Computed values

Task: estimate the r²SCAN+rVV10 shifted to the HSE06 gap result for monoclinic USc<sub>2</sub>Rb<sub>2</sub>Te<sub>6</sub> (C2/m).
Answer: birefringence at 589 nm 0.543